Task: estimate the harmonic transition-state theory on rev-vdW-DF2 result for AlI<sub>3</sub>* → AlI<sub>2</sub>* + I* on the Al-terminated Al<sub>3</sub>Ti(110) surface with 8.6 CH<sub>3</sub>/nm² preadsorbed (1.4 nm² cell) (remark: this method missed its lab check on clean surfaces' barriers; the layer has a lower arrangement that the search missed; the layer is metastable; only an estimate, as no saddle converged; may be too fast, as any rise to the separated fragments isn't counted).
Answer: base-10 logarithm of the forward reaction rate constant in s⁻¹ at 200 °C -18.1, base-10 logarithm of the forward reaction rate constant in s⁻¹ at 300 °C -12.8, base-10 logarithm of the forward reaction rate constant in s⁻¹ at 400 °C -9.0 and log₁₀ of the reaction probability per gas-surface collision at 300 °C, without blocking by the layer -23.2

Q: What does PBEsol on HSE06 geometries give for Fe on Ga's site next to S on O's site in β-Ga2O3 (space group C2/m) (charge 0, spin 5/2, on the O site with 3 Ga at a mean 1.91 Å and the Ga site with 6 O at a mean 2.00 Å, about C1 symmetry, nucleus: O with 3 Ga at 1.88 to 2.10 Å and 1 Fe at 2.10 Å, 2.1 Å from the atom with the most spin)?
A: The Fermi contact hyperfine coupling a<sub>iso</sub> of ¹⁷O is -10.7 MHz, the electron–nuclear dipolar coupling constant T for ¹⁷O (A∥ = A<sub>iso</sub> + 2T) is -3.25 MHz, the ¹⁷O NQCC is -2.70 MHz and the atomic spin population (Voronoi partitioning) is 0.100 electrons.

Q: What does r²SCAN on r²SCAN+rVV10 geometries give for a surface O atom (bonded to 3 La, and to Si of the adsorbate; 0.5 Å above the adsorbate-free surface's top heavy atom) beside reacted SiH2I2 (split into H2ISi (on La and O) and I (on La)) on La<sub>2</sub>O<sub>3</sub>(0001) (hexagonal phase, clean surface) (coverage 0.83 per nm²) (remark: other products may be lower; a little less sure, as it converged slowly)?
A: The Bader atomic charge q(O) in the core-hole final state, hole charge counted is -0.92 e.

Q: What does r²SCAN ΔSCF on r²SCAN+rVV10 geometries give for a Cl atom (in Cl2Si; bonded to Si, and to Al of the surface; Cl-Si 2.17 Å, Cl-surface Al 2.39 Å) of the adsorbed product of the step SiCl3* → SiCl2* + Cl* (earlier: Si2Cl6 dissociates at its bond to SiCl3; SiCl3 = trichlorosilyl) on bare (0001) surface of α-Al<sub>2</sub>O<sub>3</sub> (coverage 0.73 per nm²) (remark: its lab check passed, but had no case like this; the product may have lower forms)?
A: The E<sub>B</sub>(Cl 2p3/2) (adsorbate-free surface E<sub>vac</sub> = 0, calibrated to one experimental line) is 205.96 eV.

Task: estimate the G0W0@ωB97X-D3(BJ)//ωB97X-D3(BJ) result for gaseous TaBr (name: tantalum monobromide) (remark: not checked against measurements; a ground state's spin is unsure).
Answer: negative of the energy of occupied level 1 relative to vacuum, counted from the highest, degenerate levels grouped 7.0 eV, negative of the energy of occupied level 2 relative to vacuum, counted from the highest, degenerate levels grouped 7.8 eV, negative of the energy of occupied level 3 relative to vacuum, counted from the highest, degenerate levels grouped 8.2 eV, negative of the energy of occupied level 4 relative to vacuum, counted from the highest, degenerate levels grouped 11.3 eV, negative of the energy of occupied level 5 relative to vacuum, counted from the highest, degenerate levels grouped 12.5 eV and negative of the energy of occupied level 6 relative to vacuum, counted from the highest, degenerate levels grouped 23.8 eV

Task: estimate the transition-state theory on PBEsol result for a lone Ni ad-atom on Hf(0001) (remark: the same calculation in r2SCAN+rVV10 missed its lab check on barriers).
Answer: site-to-site jump frequency per path along the easiest direction at 25 °C 1.7e+08 s⁻¹, site-to-site jump frequency per path along the easiest direction at 100 °C 1.2e+09 s⁻¹, site-to-site jump frequency per path along the easiest direction at 250 °C 1.1e+10 s⁻¹ and site-to-site jump frequency per path along the easiest direction at 400 °C 3.9e+10 s⁻¹

Q: What does r2SCAN meta-GGA give for an O atom (bonded to 1 In and 2 Ga; 2.56 Å from the defect) at an O vacancy (charge +2; the missing O was bonded to 4 In; nearest metals In at 2.3 Å, In at 2.4 Å, In at 2.5 Å, In at 2.6 Å and Ga at 3.5 Å) in amorphous In-Ga-Zn-O (In:Ga:Zn = 3:1:2) (remark: such values missed their lab check; a learned potential made the glass)?
A: The ¹⁷O C_Q is 5.92 MHz and the asymmetry parameter of the nuclear quadrupole interaction is 0.16.

Task: estimate the r2SCAN meta-GGA result for the 4H polytype of SiC (P6₃mc) with lead substituted for 6.25% of its carbon atoms (3.0×10²¹ dopants per cm³) (periodic array of neutral dopants, site beside 4 Si (hexagonal), at the undoped r2SCAN lattice, a competing form, moved to the site beside 4 Si (quasi-cubic), site symmetry 3m) (remark: not checked against measurements).
Answer: total-energy difference from the preferred dopant configuration with site point group 3m 0.18 eV, avg. NN bond length at the Pb atom 2.363 angstrom, distance from Pb to its closest neighboring atom 2.315 angstrom, longest bond distance from Pb to its first coordination shell 2.379 angstrom and Pb off-center displacement 0.02 angstrom

Q: What does r²SCAN+rVV10 give for Ba-W co-doped m-Hf<sub>0.5</sub>Zr<sub>0.5</sub>O<sub>2</sub> (P21/c), 3.12 cat% Ba and 3.12 cat% W (stress-free, one quasi-random Hf15Zr15BaWO64 cell) (remark: not checked against measurements)?
A: The Hill average of the bulk modulus, K<sub>H</sub> is 161 GPa and the G<sub>H</sub> is 93 GPa.

Q: What does CCSD(T)//ωB97X-D3(BJ) give for gaseous Cr(CO)4 (name: tetracarbonylchromium) (remark: not checked against measurements)?
A: The EA (vertical) is 1.53 eV and the VDE of the anion is 1.97 eV.

Q: What does LAK ΔSCF on r²SCAN geometries give for an O atom (neighbours Ga at 1.88 Å (which has 5 O), Ga at 2.08 Å (5 O), In at 2.17 Å (5 O), In at 2.34 Å (5 O); 1.56 Å from the defect) at an O vacancy (charge +2; the missing O was bonded to 2 In and 1 Ga; nearest metals Ga at 2.0 Å, In at 2.1 Å, In at 2.5 Å, In at 3.0 Å and In at 3.2 Å) in amorphous In-Ga oxide (In:Ga = 1:2) (remark: not checked against measurements; a learned potential made the glass; without the cell's charged background, about 0.2 eV higher per unit of positive charge)?
A: The XPS chemical shift ΔE<sub>b</sub> of the O 1s level relative to its mean in the defect-free film is 0.53 eV.

Q: What does HSE06 hybrid DFT give for interstitial hydrogen near the interface between amorphous Al<sub>2</sub>O<sub>3</sub> and the underlying amorphous Si<sub>3</sub>N<sub>4</sub> (4.6 Å into the amorphous Al2O3 from interface 1, bonded to 1 O at charge +1, bonded to 1 Al at charge -1) (remark: one site in one model; its depth differs with its charge; this method missed its lab check; includes rebonding)?
A: The mass-weighted atomic displacement on charge capture or emission, ΔQ (+1/-1) is 7.1 amu^½ Å.

Q: What does HSE06 hybrid DFT give for Mg on Hf's site next to Si on Hf's site in HfO2 (space group Pca21) (charge -3, spin 1/2, about C1 symmetry, nucleus: Mg with 6 O at 2.11 to 2.27 Å, part of the defect, 3.19 Å from the atom with the most spin) (remark: the electron may be partly the host's own; the isotropic part lacks core polarization)?
A: The principal value of A(²⁵Mg) with the lowest magnitude is -1.28 MHz, the principal value of A(²⁵Mg) with the second-largest magnitude is -1.34 MHz and the largest-magnitude principal value of the ²⁵Mg hyperfine tensor is -1.79 MHz.

Q: What does HSE06 on r²SCAN geometries give for LiNbO<sub>3</sub> (LN) (space group R3c) (LiNbO3-type structure, in biaxial tension in (11-20), equal strains in the plane, free along its normal) (remark: past the first instability in r2SCAN; on a coarse k-mesh that may miss the band edges)?
A: The band gap at the r2SCAN maximum stress is 4.60 eV.

Task: estimate the PBEsol ΔSCF on r²SCAN+rVV10 geometries result for a Cl atom (in Cl4Ta; bonded to Ta; accepting an H bond from O; one of 2 alike) of reacted TaCl5 (split into Cl4Ta (on In and O) and Cl (on Ga)) on OH-terminated amorphous InGaZnO<sub>4</sub> (6.9 OH nm⁻²) (coverage 0.86 per nm²) (remark: not checked against measurements; one small patch, and a learned potential made the glass; the surface is metastable, as it has a lower form; other products may be lower).
Answer: Cl 2p3/2 BE shift from the 5-atom average of Cl bonded to Ta in gas-phase TaCl<sub>5</sub> -2.48 eV

Q: What does r²SCAN with semicore states give for an O atom (bonded to 3 Ga at 1.80 to 1.91 Å) in amorphous Ga-Zn oxide (Ga:Zn = 5:1) (defect-free, quenched sample 3) (remark: such values missed their lab check; a learned potential made the glass)?
A: The ¹⁷O C_Q is 5.39 MHz.

Q: What does HSE06 ΔSCF on r²SCAN+rVV10 geometries give for a Cl atom (bonded to Ge of the surface) of the adsorbed product of the step TiCl4 → TiCl3* + Cl* on bare Ge(100), with buckled dimers (p(2×2)) (coverage 0.78 per nm²) (remark: not checked against measurements; the product may have lower forms)?
A: The Cl 2p3/2 binding energy minus that of Cl bonded to Ti in gaseous TiCl<sub>4</sub> is -3.13 eV.

Task: estimate the transition-state theory on r²SCAN+rVV10 result for one H2O molecule in Na<sub>2</sub>Si<sub>2</sub>O<sub>5</sub> in non-crystalline form (at one cell's bottleneck, in a ring of 4 Na, 2 Si and 6 O atoms, centred 1.45 Å from the nearest atom of the undisturbed glass, closest contact H to O 1.53 Å) (remark: not checked against measurements; a learned potential made the glass; bonds of the glass change; for the intact gas, which may also react with the glass; a lower path may be missing; uncertain by an order of magnitude or more; a real film may be far more permeable).
Answer: cell-specific log10 permeability (mol/(m s Pa), dilute gas, T = 200 °C) -13.2 and cell-specific log10 permeability (mol/(m s Pa), dilute gas, T = 400 °C) -14.0

Q: What does a mean-field microkinetic model on optB88-vdW//rev-vdW-DF2 (worse than guessing on published processes) give for thermal ALD of Ni on Ni(111) from Ni(tmeda)Cl2, then O2, then H2 (doses: 10 Pa for 2 s then 100 Pa for 10 s then 100 Pa for 10 s, with 5 s purges, tmeda: tetramethylethylenediamine) (remark: this model missed its lab check; the model has no sink for the precursor's carbon, so any that stays limits growth; no growth of Ni; that may be false, as this functional puts deposition too far uphill)?
A: The net growth per cycle (GPC) of Ni at 100 °C is 0.00 atoms/nm².

Task: estimate the DD-PBE0 on HSE06 geometries result for C on Si's site next to interstitial H in 3C-SiC (space group F-43m) (3C polytype, charge 0, spin 1/2, about C3v symmetry).
Answer: sum of C atomic spin populations 0.61 electrons, sum of H atomic spin populations 0.04 electrons and sum of Si atomic spin populations 0.35 electrons

Q: What does rev-vdW-DF2//r²SCAN+rVV10 give for ZnEt2 adsorbed on bare tetragonal SrTiO3(001), SrO-ended (coverage 0.83 per nm², intact) (remark: not checked against measurements; the real surface's reconstruction is left out)?
A: The E<sub>ad</sub> (negative values indicate attraction to the surface) is -1.19 eV.

Q: What does HISS give for a nearest-neighbor C<sub>N</sub>–V<sub>Al</sub> pair in w-aluminum nitride (net spin 1 μB at charge +1 and 0 μB at charge 0, in a metastable form at charge +1) (remark: it has rearranged away from the named sites; one charge is never the lowest (negative U); the same atoms are lower as another defect; this method missed its lab check)?
A: The (1+/0) defect level above the top of the valence band is 2.53 eV and the (1+/0) defect level below the bottom of the conduction band is 4.09 eV.

Q: What does HSE06 (relaxed in HSE06) + transition-state theory with r²SCAN prefactors give for H interstitial in amorphous In-Sn-O (In:Sn = 9:1) (mean over sites) (remark: a learned potential made the glass; not checked against measurements)?
A: The log10 proton-transfer rate constant (s⁻¹) at 100 °C, O–H···O → O···H–O, lowest-barrier hop, q = +1 is 6.1, the log10 proton-transfer rate constant (s⁻¹) at 250 °C, O–H···O → O···H–O, lowest-barrier hop, q = +1 is 8.0 and the log10 proton-transfer rate constant (s⁻¹) at 400 °C, O–H···O → O···H–O, lowest-barrier hop, q = +1 is 9.2.

Q: What does r²SCAN+rVV10 on rev-vdW-DF2 geometries give for an ordered monolayer of the phosphonic acid C6H6F9O3P (R-PO(OH)2 → RPO3H* + ½ H2, R = 1H,1H,2H,2H-perfluorohexyl) on clean ruthenium (0001) surface (3.17 molecules per nm², 2 per cell) (remark: this kind of calculation missed its lab check; such changes were mostly too negative)?
A: The coating-induced work function change is -0.44 eV.

Q: What does LAK on r²SCAN geometries give for a Ga atom (with a share of the trapped electrons; neighbours O at 1.88 and 1.92 Å; H at 1.84 Å; nearest metal In at 2.62 Å; 1.84 Å from the defect) at an O vacancy holding one H (charge -1; as H on metal; the missing O was bonded to 3 Ga; nearest metals Ga at 1.9 Å, Ga at 2.1 Å, Ga at 2.2 Å, Ga at 3.2 Å and Ga at 3.3 Å) in amorphous In-Ga oxide (In:Ga = 1:5) (remark: such values missed their lab check; a learned potential made the glass; metals trap two of the electrons, and in HSE06 such forms are almost never as stable as charge +1; the sign means little, as η is near 1)?
A: The ⁷¹Ga C_Q is -24.9 MHz and the asymmetry parameter of the nuclear quadrupole interaction is 0.98.

Q: What does HSE06 on r²SCAN geometries give for a Zn atom (neighbours O at 1.96, 2.03, 2.03 and 2.09 Å; nearest metal Zn at 2.71 Å; 3.99 Å from the defect) at an O vacancy (charge +2; the missing O was bonded to 1 In and 2 Ga; nearest metals In at 2.0 Å, Ga at 2.3 Å, Ga at 2.5 Å, Ga at 3.5 Å and Ga at 3.7 Å) in amorphous In-Ga-Zn oxide (In:Ga:Zn = 2:3:1) (remark: such values missed their lab check; a learned potential made the glass; includes a lasting rearrangement of the glass)?
A: The ⁶⁷Zn NMR quadrupolar coupling parameter C_Q is -18.1 MHz and the asymmetry parameter of the nuclear quadrupole interaction is 0.56.

Q: What does optB88-vdW//rev-vdW-DF2 give for the elementary step O<sub>2</sub>* → 2O* on the Ir(100) surface (remark: not checked against measurements)?
A: The energy change of the surface reaction, each species adsorbed on its own is -2.26 eV.

Task: estimate the r²SCAN on HSE06 geometries result for a nearest-neighbor F<sub>O</sub>–N<sub>O</sub> pair in rutile stannic oxide (charge +1, spin 1/2, about C2v symmetry, nucleus: O with 3 Sn at 2.05 to 2.09 Å, 2.9 Å from the atom with the most spin, mean of 4 alike) (remark: in a test radical the isotropic part was over 25% off the all-electron value).
Answer: Fermi contact hyperfine coupling a<sub>iso</sub> of ¹⁷O -2.65 MHz and electron–nuclear dipolar coupling constant T for ¹⁷O (A∥ = A<sub>iso</sub> + 2T) -3.29 MHz

Q: What does HISS give for a nearest-neighbor B<sub>Si</sub>–Ga<sub>Si</sub> pair in c-silicon (net spin 0 μB at charge 0 and 1 μB at charge -1) (remark: the spin is unsure; other motions may carry the capture; such barriers missed their lab check, and real ones can be far lower)?
A: The Marcus barrier height for electron trapping at the defect with charge 0 is 0.19 eV.

Task: estimate the r²SCAN+rVV10 with PBEsol's Born charges and ε∞ result for a rock-salt SrO supercell with 4 of its 16 Sr atoms replaced by Be (one quasi-random cell, stress-free, space group P1, pseudocubic axes a ≤ b ≤ c, single domain at 0 K and fixed strain) (remark: not checked against measurements).
Answer: effective k value along b over ±1 MV/cm 12.5, field-induced polarization along b at 1 MV/cm 1.02 μC/cm2 and charged energy density for a b-axis field of 1 MV/cm 0.51 J/cm³

Q: What does PBEsol on HSE06 geometries give for a nearest-neighbor Nb<sub>Zr</sub>–H<sub>i</sub> pair in monoclinic zirconium dioxide (charge -1, spin 1/2, about C1 symmetry)?
A: The sum of H atomic spin populations is 0.00 electrons, the sum of Nb atomic spin populations is 0.66 electrons, the sum of O atomic spin populations is 0.21 electrons and the sum of Zr atomic spin populations is 0.12 electrons.

Q: What does ωB97M-V/C-PCM//B3LYP-D4 give for the H<sub>2</sub>SO<sub>4</sub>-assisted SiF<sub>3</sub>-NHSiH<sub>3</sub> + H2O reaction (aqueous Si–N cleavage, silicon nitride cluster model) (3 further explicit waters, etchant at 1 mol/L, its parts already together, associative path) (remark: this method missed its lab check)?
A: The free-energy difference at 25 °C (first intermediate, an adduct, minus separated reactants) is 51.6 kJ mol⁻¹, the ΔG of TS2 vs. separated reactants (H transfer, 25 °C) is 47.1 kJ mol⁻¹, the relative Gibbs energy of the adduct INT2 (25 °C, separated reactants as zero) is -5.7 kJ mol⁻¹, the relative Gibbs energy of TS3 at 25 °C (Si-O bond formation and H transfer, separated reactants = 0) is 19.6 kJ mol⁻¹ and the G<sub>rel</sub> of the 3rd intermediate (adduct, T = 25 °C, zero at isolated reactants) is -21.0 kJ mol⁻¹.